DFT results

Compound, System, Method, Remark, Result
"Mo(110)-(2×1)-O (0.5 ML, threefold hollow sites)", "reaction [C4H9S]* + MoCl5 → Cl* + [C4H9S]MoCl4 at a full inhibitor layer of butanethiol (bound by BuSH → C4H9S* + ½ H2; 5.0 per nm²), 1.82 nm² cell", r2SCAN+rVV10, an unconfirmed saddle, Bader partial charge on the reacting S atom in the transition-state structure -0.47 e; Bader partial charge on the reacting Cl atom in the transition-state structure -0.54 e
amorphous MoO3 with 4.1 OH per nm² (a model of molybdenum's native oxide), "reaction C4H9S* + H2 → BuSH + H* at a full inhibitor layer of butanethiol (bound by BuSH + OH* → C4H9S* + H2O; 4.1 per nm²), 1.46 nm² cell", r2SCAN+rVV10, one patch of a glass that a learned potential made, Bader partial charge on the reacting S atom in the transition-state structure -0.45 e
clean TiN(100) surface, "reaction [CH3S]* + Mo(CO)6 → [CH3S]Mo(CO)5* + CO at a full inhibitor layer of methanethiol (bound by MeSH → CH3S* + ½ H2; 6.2 per nm²), less one molecule per cell,, 1.78 nm² cell", r2SCAN+rVV10, -, Bader partial charge on the reacting S atom in the transition-state structure -0.47 e; Bader partial charge on the reacting Mo atom in the transition-state structure 1.42 e; Bader partial charge on the reacting C atom in the transition-state structure 1.15 e